NaCu$_4$Se$_2$S$_2$ in P3m1 | AM05 (remark: doubtful: it includes the strain energy of another functional's geometry) | energy of mixing from NaCu4S4 and NaCu4Se4 in the P-3m1 structure 12.69 meV/atom
NaCu4Se3S in P3m1 | PBEsol (remark: doubtful: the cell and its end members may not have kept one structure) | energy of mixing from NaCu4S4 and NaCu4Se4 in the P-3m1 structure 25.16 meV/atom